V_O in amorphous In-Ga-Zn-O (In:Ga:Zn = 5:1:6 at. ratio), mean over samples, E_F = E_CBM, vs. ½O2 | HSE06 (relaxed in HSE06) (remark: a learned potential made the glass; not checked against measurements) | formation plus migration energy for long-range diffusion, from the lowest-energy site, charge state +2: 3.00 eV
(-111)-oriented monoclinic HfO2 after surface hydroxylation (2.3 × 10¹⁴ terminal and 2.3 × 10¹⁴ bridging OH groups/cm²), surface O atom (bonded to Hf, and to Hf of the adsorbate; accepting an H bond from O; level with the adsorbate-free surface's top heavy atom) beside the adsorbed product of the step O-H* + HfCp2Me2 → O-Hf(C5H5)2Me* + CH4, surface concentration Γ = 0.76 nm⁻² | PBEsol ΔSCF on r2SCAN+rVV10 geometries (remark: its lab check passed, but had no case like this; the product may have lower forms) | O 1s binding energy (referenced to the vacuum level of the adsorbate-free surface, calibrated to one measured line): 534.78 eV | E_B(O 1s) − E_B(substrate O 1s): -0.57 eV
clean (111) facet of Cu, reaction [C5H4N]* + Hf(OtBu)4 → OtBu* + [C5H4N]Hf(OtBu)3* (Hf(OtBu)4 = tetrakis(tert-butoxo)hafnium) at a full inhibitor layer of pyridine (bound by pyridine → C5H4N* + ½ H2; 4.7 per nm²), less one molecule per cell,, supercell area 1.48 nm², p_gas = 10 Pa | transition-state theory on r2SCAN+rVV10 (remark: not checked against measurements; a surface atom is drawn up, over an unknown barrier; from a constrained structure, not a true saddle; with estimated vibrations) | log10(ν / s⁻¹) of the reaction out of the adsorbed state at 250 °C: 12.7 | log10(k/s⁻¹) from the adsorbed state at 250 °C: -18.3
clean (110) facet of Mo, full inhibitor layer of diethyl disulfide (bound by Et2S2 → 2 C2H5S*), grafting density 2.6 molecules/nm², 1.54 nm² simulation cell | optB88-vdW//r2SCAN+rVV10 (remark: r2SCAN+rVV10 missed its lab check on layers' densities and losses) | average reaction energy per molecule: -4.98 eV | re-adsorption reaction energy of the least strongly bound molecule: -4.29 eV
aqueous reaction with reactants Si(OH)(CH3)(OSiH3)2 and HF and products CH4 and SiF(OH)(OSiH3)2, solutes in molecular (undissociated) form, 1 M in pure water, implicit solvation only | ωB97M-V/SMD//B3LYP-D4 (remark: checked against only a few measurements; the continuum hydrates HF too weakly) | Δ_rG(25 °C): -127.1 kJ mol⁻¹ | electronic reaction energy: -126.7 kJ mol⁻¹
Si–Nb pair (neutral atoms, isolated), lowest-lying state found, measured from the free-atom dissociation limit | scalar-relativistic MP2 (remark: not checked against measurements) | pair potential V(r) at r = 0.6 Å: 628.2 eV | pair potential V(r) at r = 0.7 Å: 385.1 eV | pair potential V(r) at r = 0.8 Å: 250.0 eV | pair potential V(r) at r = 0.9 Å: 164.8 eV | pair potential V(r) at r = 1 Å: 106.5 eV | pair potential V(r) at r = 1.1 Å: 67.93 eV
tetragonal (P42/nmc) ZrO2 with La on 12.5% of the cation sites and compensating vacancies on 3.12% of the O sites, with the dopants clustered on neighbouring sites, Zr28La4O62 supercell, cell shape and volume relaxed to zero stress | DFT (LDA) (remark: the same calculation in r2SCAN+rVV10 missed its lab check) | ε_r^S (static, mean): 42.9 | smallest eigenvalue of the static ε_r tensor at zero strain change: 23.3 | middle principal static relative permittivity at fixed strain: 43.8 | largest principal low-frequency dielectric constant, clamped (fixed strain): 61.7
gaseous Ti(NEtMe)3, name: tris(ethylmethylamido)titanium | ωB97M-V//ωB97X-D3(BJ) | E(cation, rearranged minimum) − E(cation, neutral geometry): -0.64 eV
amorphous SiO2 with 4.1 OH per nm², reaction OctSH → C8H17S* + H* (by S-H scission, opening one of the surface's Si-O bonds; OctSH = 1-octanethiol), 2.90 nm² cell | HSE06-D3(BJ)//r2SCAN+rVV10 (remark: not checked against measurements; one patch of a glass that a learned potential made; the slab has a lower form) | E(adsorbed products) − E(separated reactants), with the surface annealed: -0.41 eV
reaction Ru(CH2CHCHCH2)(PhEt)* → Ru(cyclo[C(CHCH3)CHCHCHCHCH])(CH2CHCHCH2)* + H* on Ru(10-11), PhEt: ethylbenzene | RPBE//rev-vdW-DF2 (remark: this method puts whole depositions too far uphill; a bond is so stretched that an adsorbate may be little more than its pieces) | surface reaction energy ΔE, each adsorbate in its own cell: -0.40 eV
gas-phase dissociation Si(NEt2)(OMe)2 → Si(NEt2)(OMe) + OCH3 | B2GP-PLYP-D3(BJ)//ωB97X-D3(BJ) (remark: not checked against measurements) | bond dissociation energy D_0: 2.78 eV
single Pt atom on Se-deficient freestanding monolayer 1H-WSe2, two neighbouring Se atoms removed from the top surface | r2SCAN+rVV10 (remark: this method missed its lab check; the path crosses beside the opening) | relative energy of the permeation transition state (reference: isolated atom): -1.74 eV | saddle-point energy for Pt permeation through the sheet, relative to bulk Pt: 4.37 eV | energy at the top of the pass-through path measured from the adatom state on the pristine monolayer: 0.95 eV
N on O's site in amorphous In-Ga-Zn oxide (In:Ga:Zn = 4:1:1), at an O site originally bonded to In at 2.08 Å, In at 2.12 Å, In at 2.13 Å | hybrid DFT (HSE06) (remark: a learned potential made the glass; not checked against measurements, and a related check on crystals missed; a single hole may be bound too weakly; one site in one model) | (0/+1) donor level below the conduction band: 0.64 eV | (-1/0) acceptor level below the conduction band: -0.47 eV | (0/+1) donor level above the valence band: 1.47 eV | (-1/0) acceptor level above the valence band: 2.59 eV
amorphous TiO2 film surface with an areal OH density of 4.1/nm², reaction MoCl5 → MoCl4* + Cl* at a full inhibitor layer of bis(dimethylamino)dimethylsilane (bound by SiMe2(NMe2)2 + H* → SiC4H12N* + C2H7N; 2.0 per nm²), supercell area of 1.46 nm² | HSE06-D3(BJ)//r2SCAN+rVV10 (remark: not checked against measurements; in the adsorbed product the ligand only bridges to the surface; its electronic state is in doubt; one patch of a glass that a learned potential made) | ΔE_r for forming the adsorbed products from the non-interacting reactants: -0.79 eV
bare TiN(100), ordered monolayer of the phosphonic acid C12H11O3P (R-PO(OH)2 → RPO3H* + ½ H2, R = biphenyl-4-yl) | r2SCAN+rVV10 on rev-vdW-DF2 geometries (remark: not checked against measurements; a small difference, which magnifies errors) | grafting energy per additional molecule between grafting densities of 3.20 and 3.74 nm⁻² (negative = favourable): -5.1 eV | grafting energy per additional molecule between grafting densities of 3.74 and 4.48 nm⁻² (negative = favourable): -3.3 eV
the gas-phase ion-pair formation e⁻ + W(CO)4 → W(CO)3⁻ + CO⁺ + e⁻ | r2SCAN-D4//ωB97X-D3(BJ) (remark: not checked against measurements) | thermochemical onset at 0 K: 14.05 eV
Sb–Hg pair (neutral atoms, isolated), lowest-lying state found, measured from the free-atom dissociation limit | scalar-relativistic r2SCAN (remark: not checked against measurements) | pair potential V(r) at r = 2.6 Å: 0.106 eV | pair potential V(r) at r = 2.8 Å: -0.106 eV | pair potential V(r) at r = 3 Å: -0.158 eV
Si(111) covered by 1 ML H (one per top Si atom), etch step (*Si)Ge(OH)3 → *Si(OH) + Ge(OH)2(g) (Ge(OH)2 leaving), cell area 1.15 nm² | r2SCAN+rVV10 (remark: not checked against measurements) | ΔE to the adsorbed final state, prior to desorption: 0.10 eV
tungsten disilicide (WSi2) [I4/mmm], Li_i center | PBEsol on r2SCAN geometries (remark: not checked against measurements; may not be converged with the cell's size) | solution energy of Li relative to bulk Li: 3.52 eV
InGaZnO4 with an amorphous structure, Zn atom (bonded to 3 O and 1 H; to 4 O without the defect; 1.69 Å from the defect) at an O vacancy holding two H (charge 0; as two H on metals; the missing O was bonded to 3 In and 1 Ga; nearest metals Ga at 1.7 Å, In at 2.1 Å, In at 2.3 Å, In at 2.6 Å and Zn at 3.4 Å) | DFT (r2SCAN) (remark: such values missed their lab check; a learned potential made the glass) | ⁶⁷Zn NMR quadrupolar coupling parameter C_Q: 16.6 MHz | EFG asymmetry parameter η: 0.69
Mg–Hg pair (neutral atoms, isolated), lowest-lying state found, measured from the free-atom dissociation limit | scalar-relativistic ωB97M-V (remark: not checked against measurements) | pair potential V(r) at r = 2 Å: 3.135 eV | pair potential V(r) at r = 2.2 Å: 1.599 eV | pair potential V(r) at r = 2.4 Å: 0.800 eV | pair potential V(r) at r = 2.6 Å: 0.381 eV | pair potential V(r) at r = 2.8 Å: 0.161 eV | pair potential V(r) at r = 3 Å: 0.047 eV
the fcc Rh(111) / 12.4 B atoms per nm² / fcc Rh(111) junction, listed from the bottom up, close-packed rows parallel, the two leads twinned | LAK + Landauer transport (remark: the same calculation in r2SCAN missed its lab check on sharp joins of pure metals; an idealized interface) | AR: 0.787 fΩ m² | average reflection probability R: 63.6 % | area-normalized Landauer conductance: 0.8075 ×10¹⁵ S/m²
baddeleyite (zirconia), F_O-V_O, defect charge 0, S = 1/2, O positions (4 × Zr, d_avg = 2.21 Å) and (3 × Zr, d_avg = 2.09 Å), ~C1 point symmetry | DD-PBE0 on HSE06 geometries | net spin magnetization summed over all F sites: 0.04 electrons | net spin magnetization summed over all O sites: 0.23 electrons | net spin magnetization summed over all Zr sites: 0.73 electrons
wurtzite AlN with B on 8.33% of the cation sites, (0001) film at +1% biaxial strain, one quasi-random Al44B4N48 cell, lowest unconstrained path found for polarization reversal in 48 formula units | r2SCAN+rVV10 (remark: not checked against measurements) | ferroelectric switching barrier: 81.9 meV per formula unit
reaction WCl5(NCO)⁺(g) → WCl4(NCO)(g) + Cl⁺(g) | ωB97M-V//ωB97X-D3(BJ) (remark: not checked against measurements; far from the other functionals) | 0 K dissociation energy: 4.95 eV
gas-phase dissociative ionization e⁻ + GeCp(OH) → Ge(OH) + Cp⁺ + 2 e⁻ | r2SCAN-D4//ωB97X-D3(BJ) (remark: not checked against measurements) | thermochemical onset at 0 K: 10.95 eV
otherwise adsorbate-free Ge(001)-(2×1), reaction BH* → B* + H* (decomposition of an adsorbed fragment; the group's H moves to a surface Ge atom that is bonded to its site) bridging neighbouring atoms of two dimers in one row (Ge and Ge), surface supercell of 2.56 nm² | HSE06-D3(BJ)//r2SCAN+rVV10 (remark: not checked against measurements; other bonds change too; the surface rearranged as it relaxed) | ΔE_rxn: 0.93 eV
wz-AlN:Zn,Hf with 8.33% Zn and 8.33% Hf as percentages of all cation sites, (0001) film, biaxial strain ε = +2%, one Al40Zn4Hf4N48 quasirandom cell, no domain walls | DFT (r2SCAN) (remark: the same calculation in r2SCAN+rVV10 missed its lab check) | d33,f along the film normal: 7.98 pm/V
gaseous BiPh2, name: diphenylbismuth | ωB97X-D3(BJ) | distance between the central Bi atom and a coordinating C atom: 2.213 Å | angle between two Bi–C bonds: 95 deg
zinc blende GaN with Sr on 8.33% of the cation sites and Ti on 8.33% of the cation sites, stress-free, one quasi-random Ga40Sr4Ti4N48 cell | r2SCAN+rVV10 (remark: not checked against measurements) | relative energy with respect to the wurtzite phase: 16.8 meV per formula unit
aqueous conversion of [Hf(C3H2O4)(H2O)6]²⁺ (square antiprismatic, singlet, ligand bound by 2 carboxyl O) to [Hf(C3H3O4)(OH)(H2O)4]²⁺ (pentagonal bipyramidal, singlet, ligand bound by 2 carboxyl O, protonated at carboxyl O), balanced by liquid water; ligand, in any protonation state: malonate | r2SCAN-D4/SMD//B3LYP-D4 with no outer waters (remark: not checked against measurements) | ΔG° at 25 °C: 8.4 kJ mol⁻¹
gas-phase reaction RhCp(CO)(SMe2) → RhCp(SMe2) + CO | CCSD(T)//PBE0-D3(BJ) (remark: not checked against measurements; a ground state's spin is unsure) | BDE at 298 K: 238.8 kJ mol⁻¹